First-principles data

DFT-PBEsol gives orthorhombic ScTi₃V₄W₄B₈C₄ (Amm2) a density of 8.73 g/cm³, an energy above competing phases of 27 meV/atom and a states at Fermi level of 0.47 per eV per atom.